First-principles data

r²SCAN with HSE06 band edges predicts that an arsenic dopant on an aluminum site in wurtzite AlN [P6<sub>3</sub>mc] (remark: such peaks were too low in GaN) has an emission peak if radiative (hole capture at charge 0) of 1.84 eV.